formula & symmetry & expt. & theory & remark & E$_{form}$ [eV/atom] \\
\hline
trigonal BiAs$_2$Te$_3$ & P$\bar{3}$m1 & - & MACE-MPA-0 (machine-learned potential) & doubtful: it includes the strain energy of another functional's geometry & -0.08 \\
gamma′-AlNi$_3$ & Pm$\bar{3}$m & formation enthalpy -37.5 kcal/mol (L1_2) & BEEF-vdW & - & -0.43 \\
orthorhombic ReMgS$_4$ & Cmmm & - & r2SCAN & doubtful & -0.48 \\
monoclinic VTiHf$_2$O$_8$ & C2/m & - & r2SCAN & - & -3.40 \\
trigonal ordered SnS$_{1.5}$Te$_{0.5}$ & P3m1 & - & r2SCAN+D3(BJ) & - & -0.42 \\
KAuCdSe2 & P2/c & - & mBEEF & - & -0.79 \\
rhombohedral AuScTe$_2$ & R$\bar{3}$m & - & PET-MAD-S 1.6 (machine-learned potential) & - & -0.71 \\
hexagonal NbKSe$_2$ & P6$_3$/mmc & - & LDA & - & -1.10 \\